Computed values

When D022 TaNi3 in I4/mmm (+2.4% biaxial strain in the (100) plane) is calculated with HSE06 hybrid DFT (remark: without LO-TO splitting), the top optical phonon is 258 cm⁻¹. We ran HSE06 hybrid DFT on LaSc2Mg3 in P4/mmm, No. 123 (remark: without LO-TO splitting) and found that its top optical phonon is 263 cm⁻¹. We ran DFT (PBEsol) on InAl3Sb4 in P3m1, No. 156 (under biaxial strain of +3% in the (11-20) plane, other dimensions fixed) and found that its calculated band gap is 0.2 eV. We ran DFT (PBEsol) on NiCuAl in Imma (on the lattice of TiCuAl) and found that its density of states within about 0.2 eV of the Fermi level is 0.544 states/eV per atom. When In2Ga3P5 in R3m, No. 160 is calculated with DFT (PBEsol), the hole mass (harmonic mean over directions) is 0.206 m_e, the shear modulus (Hill average) is 41.66 GPa, the Young's modulus (Hill average) is 105.6 GPa, the elastic constant C11 is 136.2 GPa and the elastic constant C12 is 45.90 GPa. We ran r2SCAN meta-GGA on B2NP in P3m1 (at 8 GPa) and found that its volume is 8 Å³ per atom. When Ba2MgAs2 in Cmc21 is calculated with MACE-MPA-0 (machine-learned potential), the bulk modulus is 33 GPa. When CaSnTe2 in P4/mmm, No. 123 is calculated with r2SCAN meta-GGA, the lattice constant a is 4.519 Å, the lattice constant c is 6.384 Å, the density is 5.273 g/cm³, the mean distance to the nearest neighbour is 3.192 Å, the shortest distance from Ca to its first shell of neighbours is 3.192 Å and the longest distance from Ca to its first shell of neighbours is 3.195 Å. When Lu2ScInO in P4/mmm, No. 123 is calculated with MACE-MPA-0 (machine-learned potential), the elastic constant C44 is 73.05 GPa, the Poisson's ratio (Hill average) is 0.220, the longitudinal speed of sound in a polycrystal is 4.302 km/s, the transverse speed of sound in a polycrystal is 2.579 km/s and the elastic Debye temperature is 312.7 K. When InAlWO6 in P-31c, No. 163 (under biaxial strain of +3% in the (0001) plane, other dimensions fixed) is calculated with SCAN+rVV10, the energy relative to the unstrained cell is 27.66 meV/atom and the mean in-plane stress, positive in tension is 13.50 GPa. When PtSnS in Pca21, No. 29 is calculated with DFT (PBEsol), the mean electron mass is 0.21 electron masses. When Ga2Al4P3Sb3 in P3m1, No. 156 is calculated with PET-MAD-S 1.6 (machine-learned potential), the lowest optical phonon at the zone centre (negative if imaginary) is 37.55 cm⁻¹, the mean lattice thermal conductivity at 300 K is 16.18 W/(m K), the lattice thermal conductivity across the c axis at 300 K is 18.85 W/(m K), the lattice thermal conductivity along the c axis at 300 K is 10.82 W/(m K) and the mean lattice thermal conductivity at 300 K with a single isotope of each element is 16.42 W/(m K).